Computed values

With PET-MAD-S 1.6 (machine-learned potential), we obtain for the Li-Cd compound Li3Cd in Fm-3m, no. 225 (same cell size and shape as Li3Pt) a frequency of the lowest Γ-point optical mode (negative values denote imaginary frequencies) of 276.3 cm-1.
Calculations on GdAlO3 in P3m1 with SevenNet-0+D3(BJ) (machine-learned potential) yield a frequency of the lowest Γ-point optical mode (negative values denote imaginary frequencies) of 131.0 cm-1.
With DFT-PBE, we obtain for MgZnO2 in P-4m2 a frequency of the lowest Γ-point optical mode (negative values denote imaginary frequencies) of 181.4 cm-1 and an average ε∞ of 3.770.
Calculations on BN in P-6m2 (-3% uniaxial strain along [11-20]) with rev-vdW-DF2 yield a frequency of the lowest Γ-point optical mode (negative values denote imaginary frequencies) of 40.32 cm-1.
Calculations on CuIn2PS2 in I-4m2 with DFT-PBEsol (remark: doubtful: differences from other cells or methods may come from unequal k-meshes, smearings or other settings) yield a frequency of the lowest Γ-point optical mode (negative values denote imaginary frequencies) of 54.01 cm-1.
With rVV10, we obtain for orthorhombic PdS2 a frequency of the lowest Γ-point optical mode (negative values denote imaginary frequencies) of 28.92 cm-1.
Calculations on LaYO3 in P-3m1 with MACE-MPA-0 (machine-learned potential) yield a frequency of the lowest Γ-point optical mode (negative values denote imaginary frequencies) of 67.00 cm-1.
Calculations on CdSn2Se2Te in Imm2, no. 44 with MACE-MPA-0 (machine-learned potential) yield a frequency of the lowest Γ-point optical mode (negative values denote imaginary frequencies) of -48.80 cm-1.